compound, space group, system, functional, remark, result
CH2CHO adsorbed on Mo(110), -, -, optB88-vdW//rev-vdW-DF2, the same calculation in rev-vdW-DF2 missed its lab check, "formation energy (against CH4(g), H2O(g) and H2(g)) 0.60 eV"
the reaction COOH* → CO2* + H* on Si-terminated hexagonal MoSi2(10-11), -, -, harmonic transition-state theory on optB88-vdW//rev-vdW-DF2, the same calculation in rev-vdW-DF2 missed its lab check on barriers; the surface itself rearranges, log10 of the forward rate constant in s⁻¹ (200 °C) 4.7; log10 of the forward rate constant in s⁻¹ (300 °C) 6.2; log10 of the forward rate constant in s⁻¹ (400 °C) 7.2
"loss of one H atom from adsorbed CH3CHC to the Ru(0001) surface, leaving CH2CHC* and H*", -, -, r2SCAN+rVV10//rev-vdW-DF2, not checked against measurements, reaction energy (each species adsorbed separately) -0.31 eV
Ca-doped polar orthorhombic ZrO2 (Pca2₁) with Ca on 3.12% of cation sites and charge-compensating vacancies on 1.56% of O sites, -, "(111)-oriented film, ε = -3% (biaxial), one Zr31CaO63 special quasirandom structure, monodomain, x1 along the long cell axis, x3 along P referenced to fluorite", r2SCAN+rVV10, not checked against measurements, elastic constant C44 85 GPa; elastic constant C55 86 GPa; elastic constant C66 119 GPa
monoclinic HfO2, P21/c, "F on O's site, charge 0, spin 1/2, on the O site with 3 Hf at a mean 2.08 Å, about C1 symmetry, nucleus: Hf with 7 O at 2.05 to 2.24 Å, 3.38 Å from the atom with the most spin", HSE06 hybrid DFT, "hardly checked against measurements for such a metal; the orbital term is left out, and may be large; the isotropic part lacks core polarization", isotropic ¹⁷⁷Hf hyperfine coupling a 19.2 MHz; axial ¹⁷⁷Hf hyperfine coupling b (A∥ = a + 2b) -0.97 MHz
amorphous 4:1:1 indium-gallium-zinc oxide, -, "O atom (bonded to 4 In; 2.74 Å from the defect) at an O vacancy (charge 0; the missing O was bonded to 4 In; nearest metals In at 1.6 Å, In at 2.0 Å, In at 2.2 Å, In at 2.6 Å and Ga at 3.7 Å)", LAK on r2SCAN geometries, "such values missed their lab check; a learned potential made the glass; it may ionize in a larger cell; the sign means little, as η is near 1", quadrupole coupling C_Q of ¹⁷O 3.16 MHz
one H2S molecule on free-standing monolayer h-BN with a six-atom hole (one ring) whose 6 rim atoms each carry one H, -, in its physisorption well, r2SCAN+rVV10, -, distance of its centre of mass from the sheet's mid-plane 2.69 Å; lateral distance of its centre of mass from the defect's centre 0.39 Å; angle between the line from the molecule's S to the mean of its H and the normal that points away from the sheet 124 degrees; Bader charge of the molecule 0.01 e; shortest distance from the molecule's H to the sheet's N 2.73 Å; shortest distance from the molecule's H to the sheet's H 2.41 Å
gas-phase reaction Al(C2H5)2(dmap) → Al(CH3N(CH2)CH2CH(CH3)O)(C2H5) + C2H6, -, dmap: 1-dimethylamino-2-propoxide, transition-state theory on CCSD(T)//PBE0-D3(BJ) with Lindemann falloff, the same calculation in ωB97M-V missed its lab check on main-group rates, "log10 of the rate constant in s⁻¹ (300 °C, in 100 Pa of N2) -8.3"